Simulation summary

With DFT (r2SCAN), we obtain for the Ti6O2N(10-11) surface (P-31m, trigonal) a surface energy per unit area of 2.17 J m-2.